Calculated properties

Compound & Symmetry & Case & Method & Remark & Result \\
\hline
Si$_{4}$CGe$_{3}$ & P3m1 & - & r2SCAN & - & mean density of states in a window of roughly ±0.4 eV centred on E$_{F}$ 0.102 states/eV per atom \\
Rb2Mg3GeP4 & C222 & - & DD-RSH-CAM & - & calculated width of the largest electronic gap close to E$_{F}$ 1.937 eV; calculated energy gap between occupied and unoccupied states 1.937 eV \\
Pt2CuAl3 & P-4m2 & Ga substituting for Al (next to 4 Pt), 1 in 12 & LDA & doubtful: it includes the strain energy of another functional's geometry & substitution energy 0.48 eV \\
Pd$_{3}$Te$_{4}$ & C2/m & - & rev-vdW-DF2 & - & mean density of states in a window of roughly ±0.4 eV centred on E$_{F}$ 0.518 states/eV per atom \\